First-principles data

| formula | case | theory | remark | mean displacement of the anion sublattice relative to the cation sublattice [Å] | average effective charge carried by an anion during switching [e] |
|---|---|---|---|---|---|
| Hf$_{0.5}$Zr$_{0.5}$O$_{2}$:Ti (Pca2₁, Ti on 6.25% of cation sites) | film orientation (111), biaxial strain +1%, one Hf$_{15}$Zr$_{15}$Ti$_{2}$O$_{64}$ SQS, switching path: uniform, via tetragonal | r2SCAN+rVV10 | - | 0.538 | -1.95 |
| Pca2₁ ZrO$_{2}$ with 3.12% Ca on cation sites, compensated by vacancies on 1.56% of O sites | film orientation (111), biaxial strain -2%, one Zr$_{31}$CaO$_{63}$ SQS, switching path: uniform, via tetragonal | r2SCAN+rVV10 | - | 0.552 | -1.98 |
| polar orthorhombic (Pca2_1) HfO$_{2}$, La on 3.12% of cation sites, Gd on 3.12% of cation sites, compensating O vacancies on 1.56% of O sites | zero external stress, single Hf$_{30}$LaGdO$_{63}$ SQS cell, concerted ferroelectric switching via tetragonal geometry | r2SCAN+rVV10 | the tetragonal structure is distorted | 0.534 | -1.95 |